Computed values

Calculations on the (110) surface of (ClF2)(PF6) [P-1] with r²SCAN+rVV10 yield an ionization potential of 9.5 eV.

Calculations on Br3O3Ta2 [Amm2] (gap: G0W0, wavelength: 589, thickness: 500) with G₀W₀@r²SCAN yield a computed band gap by G0W0 to which the spectrum is moved of 2.54 eV and a computed band gap by G0W0 of 2.54 eV.

With DFT-r2SCAN, we obtain for ordered W0.75Mo0.25 [Pm-3n] a density of 16.72 g/cm³, an energy above competing phases of 131 meV/atom, a cohesive energy of 7.26 eV/atom and a states at Fermi level of 0.34 per eV per atom.

Calculations on the (231) surface of Mg4In [I4/m] with DFT-r2SCAN yield a work function of 3.8 eV.

Calculations on Mg2FeWO6 [R3] (temperature: 300) with Boltzmann equation in PET-OMat, on a structure that the potential relaxed and DFT didn't yield a share of the lattice thermal conductivity that is tunnelling between modes at 300 K by the Boltzmann equation in a learned potential of 7.40 %, a share of the heat-carrying phonons' scattering that is by four-phonon collisions at 300 K by the Boltzmann equation in a learned potential of 5.2 %, a free path beyond which half of the heat is carried at 300 K by the Boltzmann equation in a learned potential of 32.5 nm, a lattice thermal conductivity along a at 300 K by the Boltzmann equation in a learned potential of 4.46 W/(m K), a lattice thermal conductivity along b at 300 K by the Boltzmann equation in a learned potential of 4.46 W/(m K) and a lattice thermal conductivity along c at 300 K by the Boltzmann equation in a learned potential of 4.68 W/(m K).

With DFT-r2SCAN, we obtain for N12P6SZn4 [I-43m] a shear modulus of 87 GPa and a Young's modulus of 223 GPa.

Calculations on ScZr2 [P63/mmc] with DFT-r2SCAN (remark: the magnetic order is undecided) yield a largest atomic moment of 0.06 μB, a magnetisation of 0.02 T, a size of the spin polarisation at Fermi level of 18 % and a lead of parallel spins over the best other order of 0.5 meV per magnetic atom.

Calculations on CdCsKSiTe4 [C2/c] (temperature: 300) with DFT-r2SCAN yield a lattice thermal conductivity along c at 300 K by the Boltzmann equation in r2SCAN of 0.21 W/(m K).

Calculations on Ge3O8Pb [P-3m1] with DFT-r2SCAN yield an energy of formation of -1.5 eV per atom.

Calculations on InGaP2 [F-43m] with DFT-HSE06 yield an energy of formation of -0.4 eV per atom.

With r²SCAN+rVV10, we obtain for Al2GeIn2Te4 [C2] a density of 5.05 g/cm³ and a cohesive energy of 3.40 eV/atom.

With DFT-r2SCAN, we obtain for AsO4Y [P21/c] a lattice thermal conductivity along a at 300 K by the Boltzmann equation in r2SCAN of 3.10 W/(m K), a lattice thermal conductivity along b at 300 K by the Boltzmann equation in r2SCAN of 3.03 W/(m K), a lattice thermal conductivity along c at 300 K by the Boltzmann equation in r2SCAN of 3.34 W/(m K), a free path beyond which half of the heat is carried at 300 K by the Boltzmann equation in r2SCAN of 11.7 nm, a mean lattice thermal conductivity with one isotope of each element at 300 K by the Boltzmann equation in r2SCAN of 3.15 W/(m K) and a share of the heat-carrying phonons' scattering that is by four-phonon collisions at 300 K by the Boltzmann equation in r2SCAN of 6.9 %.

With r²SCAN+rVV10, we obtain for MgTe9 [C2] a volume of 33 Å³ per atom.

Calculations on Be5PdTe6 [P42/mmc] (temperature: 300) with Boltzmann equation in r²SCAN yield a mean lattice thermal conductivity in r2SCAN at 300 K of 24.3 W/(m K), a lattice thermal conductivity in its worst direction at 300 K by the Boltzmann equation in r2SCAN of 9.03 W/(m K), a ratio of the best direction's lattice thermal conductivity to the worst's at 300 K by the Boltzmann equation in r2SCAN of 3.55, a mean width of the phonons, as a share of their frequency, at 300 K by the Boltzmann equation in r2SCAN of 0.32 % and a share of the lattice thermal conductivity that is tunnelling between modes at 300 K by the Boltzmann equation in r2SCAN of 0.79 %.

Calculations on CaCu3O4 [Pm-3n] with r²SCAN+U yield a free path beyond which half of the heat is carried at 300 K by the Boltzmann equation in r2SCAN+U of 57.9 nm, a share of the heat-carrying phonons' scattering that is by four-phonon collisions at 300 K by the Boltzmann equation in r2SCAN+U of 4.0 % and a rise in the lattice thermal conductivity in r2SCAN+U at 300 K with one isotope of each element of 2.8 %.

Calculations on the (310) surface plane of Ru4Sc3Sn [Im-3m] with DFT-r2SCAN yield a surface energy of 2.2 J/m².

Calculations on the (21-31) surface plane of N7Ti4Zn3 [R3] with DFT-r2SCAN yield a surface energy of 1.6 J/m².

With r²SCAN+rVV10, we obtain for Al2C3N6 [R-3c] a volume of 11 Å³ per atom.

Calculations on HfP8Ru [P-31c] with DFT-r2SCAN yield an energy of formation of -0.5 eV per atom.

Calculations on LiAlTi2V2O8 [C2221] with r²SCAN+U yield a net moment of 0.0 μB per atom.

Calculations on Hg2O [Cm] with r²SCAN+D4 yield a net moment of 0.0 μB per atom.

Calculations on YPtSbO6 [P312] (temperature: 300) with DFT-r2SCAN yield a lattice thermal conductivity along c at 300 K by the Boltzmann equation in r2SCAN of 9.71 W/(m K).

With DFT-HSE06, we obtain for HgMg2Te3 [Cc] a computed least direct gap of 2.07 eV and a computed band gap with spin-orbit coupling of 1.79 eV.

Calculations on Mg2IrTcO6 [Pc] (double counting: following, bands: r2scan, kelvin: 600) with r²SCAN+DMFT at 600 K (remark: with mostly assumed scattering) yield a paramagnet's power factor at 600 K by DMFT of 2.2 μW/(cm K²) and a paramagnet's electronic thermal conductivity at 600 K by DMFT of 4.1 W/(m K).